ionizing collision of an electron with a free CHClBrI molecule producing CClBrI + H⁺ + 2e by CCSD(T)//ωB97X-D3(BJ) → 0 K thermochemical limit for the reaction 17.53 eV
gas-phase dissociation SnCl2(NMe2)2 → SnCl2(NMe2) + NMe2 by PBE0-D3(BJ)//ωB97X-D3(BJ) (remark: not checked against measurements) → bond dissociation energy D_0 1.95 eV
gas-phase reaction IrCp(CO)(thf) → IrCp(thf) + CO, thf: tetrahydrofuran by a collision-limit estimate on CCSD(T)//PBE0-D3(BJ) (remark: not checked against measurements) → log10(k∞,max/s⁻¹) at 200 °C -11.2, log10(k∞,max/s⁻¹) at 300 °C -5.9, log10(k∞,max/s⁻¹) at 400 °C -2.2
excess La atom in non-crystalline TiN, atom relaxed after insertion at the largest voids, unweighted mean over sites by RPBE on r2SCAN geometries (remark: not checked against measurements; a learned potential made the glass; the glass settled further at some sites) → incorporation energy with respect to bulk La -0.18 eV
the reaction CH2CH* → CH2C* + H* on Ni/Si-terminated NiSi(111) by optB88-vdW//rev-vdW-DF2 (remark: the same calculation in rev-vdW-DF2 missed its lab check) → forward barrier E$_{a}$,fwd, referenced to the adsorbed reactant 2.06 eV
Re adatom on a free-standing 1H-WS$_{2}$ monolayer with a V_S2 column vacancy (top and bottom S of the same column missing) by r2SCAN+rVV10 (remark: this method missed its lab check; a second code binds it more weakly) → binding energy at the most stable site, relative to the free atom (positive = bound) 4.33 eV, relative energy of the permeation transition state (reference: isolated atom) -1.40 eV
amorphous indium gallium zinc oxide (In:Ga:Zn = 10:1:1 in atomic ratio) with interstitial fluorine, at a site where it rests at charge -1 as a fluoride ion, with F bonded to In at 2.20 Å, Ga at 2.22 Å, In at 2.25 Å, In at 2.47 Å, Fermi level at the conduction band minimum, against ½F2 by HSE06 (remark: a learned potential made the glass; not checked against measurements; one site in one model; includes a lasting rearrangement of the glass) → charged-state formation energy (q = -1) -2.43 eV
ditantalum silicide (I4/mcm), complex of one Ta atom on an Si site and one Si vacancy by RPBE + transition-state theory with r2SCAN vibrations (remark: the same calculation in r2SCAN missed its lab check on diffusion in compounds) → log10 D$_{d}$ ∥ c (defect diffusivity in cm²/s, T = 300 °C) -20.3